Q: What does scalar-relativistic Hartree-Fock give for an isolated pair of neutral K and Y atoms (lowest electronic state found, classical scattering by the repulsive part of the potential, by centre-of-mass energy) (remark: not checked against measurements)?
A: The momentum transfer cross-section σ_mt at a collision energy of 100 eV is 4.58 Å², the momentum transfer cross-section σ_mt at a collision energy of 300 eV is 2.60 Å², the momentum transfer cross-section σ_mt at a collision energy of 1000 eV is 1.26 Å² and the momentum transfer cross-section σ_mt at a collision energy of 3000 eV is 0.600 Å².

Task: estimate the scalar-relativistic PBE0 result for an isolated pair of neutral Ar and Ge atoms (lowest electronic state found, classical scattering by the repulsive part of the potential, by centre-of-mass energy) (remark: not checked against measurements).
Answer: momentum transfer cross-section σ_mt at a collision energy of 100 eV 3.74 Å², momentum transfer cross-section σ_mt at a collision energy of 300 eV 2.12 Å², momentum transfer cross-section σ_mt at a collision energy of 1000 eV 1.06 Å² and momentum transfer cross-section σ_mt at a collision energy of 3000 eV 0.513 Å²

Task: estimate the scalar-relativistic r2SCAN result for an isolated pair of neutral Ni and Bi atoms (lowest electronic state found, classical scattering by the repulsive part of the potential, by centre-of-mass energy) (remark: not checked against measurements).
Answer: momentum transfer cross-section σ_mt at a collision energy of 100 eV 4.70 Å², momentum transfer cross-section σ_mt at a collision energy of 300 eV 3.06 Å², momentum transfer cross-section σ_mt at a collision energy of 1000 eV 1.72 Å² and momentum transfer cross-section σ_mt at a collision energy of 3000 eV 0.953 Å²

Task: estimate the scalar-relativistic PBE0 result for an isolated pair of neutral Co and I atoms (lowest electronic state found, classical scattering by the repulsive part of the potential, by centre-of-mass energy) (remark: not checked against measurements).
Answer: momentum transfer cross-section σ_mt at a collision energy of 100 eV 4.39 Å², momentum transfer cross-section σ_mt at a collision energy of 300 eV 2.79 Å², momentum transfer cross-section σ_mt at a collision energy of 1000 eV 1.52 Å² and momentum transfer cross-section σ_mt at a collision energy of 3000 eV 0.804 Å²

Q: What does scalar-relativistic r2SCAN give for the isolated neutral Sc–Y diatomic system (lowest electronic state found, classical scattering by the repulsive part of the potential, by centre-of-mass energy) (remark: not checked against measurements)?
A: The momentum transfer cross-section σ_mt at a collision energy of 100 eV is 4.13 Å², the momentum transfer cross-section σ_mt at a collision energy of 300 eV is 2.51 Å², the momentum transfer cross-section σ_mt at a collision energy of 1000 eV is 1.29 Å² and the momentum transfer cross-section σ_mt at a collision energy of 3000 eV is 0.624 Å².

Q: What does scalar-relativistic r2SCAN give for the isolated neutral Ta–Tl diatomic system (lowest electronic state found, classical scattering by the repulsive part of the potential, by centre-of-mass energy) (remark: not checked against measurements)?
A: The momentum transfer cross-section σ_mt at a collision energy of 100 eV is 5.84 Å², the momentum transfer cross-section σ_mt at a collision energy of 300 eV is 3.81 Å², the momentum transfer cross-section σ_mt at a collision energy of 1000 eV is 2.26 Å² and the momentum transfer cross-section σ_mt at a collision energy of 3000 eV is 1.32 Å².

Task: estimate the scalar-relativistic r2SCAN result for the isolated neutral Ca–Ba diatomic system (lowest electronic state found, classical scattering by the repulsive part of the potential, by centre-of-mass energy) (remark: not checked against measurements; the basis may hold a barely bound electron too tightly).
Answer: momentum transfer cross-section σ_mt at a collision energy of 1000 eV 1.48 Å² and momentum transfer cross-section σ_mt at a collision energy of 3000 eV 0.740 Å²

Q: What does scalar-relativistic ωB97M-V give for the isolated neutral H–Rh diatomic system (lowest electronic state found, classical scattering by the repulsive part of the potential, by centre-of-mass energy) (remark: not checked against measurements)?
A: The momentum transfer cross-section σ_mt at a collision energy of 100 eV is 1.03 Å², the momentum transfer cross-section σ_mt at a collision energy of 300 eV is 0.510 Å², the momentum transfer cross-section σ_mt at a collision energy of 1000 eV is 0.182 Å² and the momentum transfer cross-section σ_mt at a collision energy of 3000 eV is 0.0577 Å².

Q: What does scalar-relativistic r2SCAN give for the isolated neutral Xe–Xe diatomic system (lowest electronic state found, classical scattering by the repulsive part of the potential, by centre-of-mass energy) (remark: this method missed its lab check on noble gases' repulsion below 80 eV)?
A: The momentum transfer cross-section σ_mt at a collision energy of 100 eV is 7.06 Å², the momentum transfer cross-section σ_mt at a collision energy of 300 eV is 4.15 Å², the momentum transfer cross-section σ_mt at a collision energy of 1000 eV is 2.22 Å² and the momentum transfer cross-section σ_mt at a collision energy of 3000 eV is 1.16 Å².

Q: What does scalar-relativistic Hartree-Fock give for the isolated neutral F–Mo diatomic system (lowest electronic state found, classical scattering by the repulsive part of the potential, by centre-of-mass energy) (remark: not checked against measurements)?
A: The momentum transfer cross-section σ_mt at a collision energy of 100 eV is 2.74 Å², the momentum transfer cross-section σ_mt at a collision energy of 300 eV is 1.65 Å², the momentum transfer cross-section σ_mt at a collision energy of 1000 eV is 0.853 Å² and the momentum transfer cross-section σ_mt at a collision energy of 3000 eV is 0.389 Å².

Q: What does scalar-relativistic MP2 give for the isolated neutral Zn–Sr diatomic system (lowest electronic state found, classical scattering by the repulsive part of the potential, by centre-of-mass energy) (remark: not checked against measurements; less sure, as one determinant describes the pair poorly)?
A: The momentum transfer cross-section σ_mt at a collision energy of 100 eV is 4.09 Å², the momentum transfer cross-section σ_mt at a collision energy of 300 eV is 2.48 Å², the momentum transfer cross-section σ_mt at a collision energy of 1000 eV is 1.39 Å² and the momentum transfer cross-section σ_mt at a collision energy of 3000 eV is 0.731 Å².

Task: estimate the scalar-relativistic ωB97M-V result for the isolated neutral Pd–W diatomic system (lowest electronic state found, classical scattering by the repulsive part of the potential, by centre-of-mass energy) (remark: not checked against measurements).
Answer: momentum transfer cross-section σ_mt at a collision energy of 100 eV 4.91 Å², momentum transfer cross-section σ_mt at a collision energy of 300 eV 3.30 Å², momentum transfer cross-section σ_mt at a collision energy of 1000 eV 1.97 Å² and momentum transfer cross-section σ_mt at a collision energy of 3000 eV 1.12 Å²

Q: What does scalar-relativistic CCSD(T) give for the isolated neutral Ne–Hf diatomic system (lowest electronic state found, classical scattering by the repulsive part of the potential, by centre-of-mass energy) (remark: not checked against measurements; less sure, as one determinant describes the pair poorly)?
A: The momentum transfer cross-section σ_mt at a collision energy of 100 eV is 3.25 Å², the momentum transfer cross-section σ_mt at a collision energy of 300 eV is 1.93 Å², the momentum transfer cross-section σ_mt at a collision energy of 1000 eV is 1.01 Å² and the momentum transfer cross-section σ_mt at a collision energy of 3000 eV is 0.503 Å².

Task: estimate the scalar-relativistic CCSD(T) result for an isolated pair of neutral Pd and Ag atoms (lowest electronic state found, classical scattering by the repulsive part of the potential, by centre-of-mass energy) (remark: not checked against measurements; less sure, as one determinant describes the pair poorly).
Answer: momentum transfer cross-section σ_mt at a collision energy of 100 eV 5.12 Å²

Task: estimate the scalar-relativistic ωB97M-V result for the isolated neutral Zn–Se diatomic system (lowest electronic state found, classical scattering by the repulsive part of the potential, by centre-of-mass energy) (remark: not checked against measurements).
Answer: momentum transfer cross-section σ_mt at a collision energy of 100 eV 3.68 Å², momentum transfer cross-section σ_mt at a collision energy of 300 eV 2.34 Å², momentum transfer cross-section σ_mt at a collision energy of 1000 eV 1.33 Å² and momentum transfer cross-section σ_mt at a collision energy of 3000 eV 0.679 Å²

Task: estimate the scalar-relativistic r2SCAN result for the isolated neutral Ni–Sn diatomic system (lowest electronic state found, classical scattering by the repulsive part of the potential, by centre-of-mass energy) (remark: not checked against measurements).
Answer: momentum transfer cross-section σ_mt at a collision energy of 100 eV 4.32 Å², momentum transfer cross-section σ_mt at a collision energy of 300 eV 2.77 Å², momentum transfer cross-section σ_mt at a collision energy of 1000 eV 1.49 Å² and momentum transfer cross-section σ_mt at a collision energy of 3000 eV 0.799 Å²